DFT results

Crystal & Space group & Method & Formation energy [eV per atom] \\
\hline
trigonal BaBiAtO$_{6}$ & P312 & r2SCAN meta-GGA & -1.27 \\